First-principles data

rev-vdW-DF2 predicts that decomposition of adsorbed RhH(PF3) to adsorbed RhH and adsorbed PF3 on the Rh(111) surface has a Rh-F bond length in the transition state (breaking bond) of 2.64 angstrom, an abs(ν_imag) at the TS, rigid slab of 95 cm-1, a Q_ads^TS (Bader, net) of 0.03 e and a ΔE_ZPE‡ for the forward reaction of -0.06 eV.
rev-vdW-DF2 gives the reaction Al(CH3)3* + RhF6* → Al(CH3)3F* + RhF5* on Al/Rh-terminated RhAl(110) (remark: further bonds break past the saddle) a Rh-F bond length in the transition state (breaking bond) of 1.92 angstrom, an Al-F bond length in the transition state (forming bond) of 3.08 angstrom, an abs(ν_imag) at the TS, rigid slab of 55 cm-1 and a Q_ads^TS (Bader, net) of -1.86 e.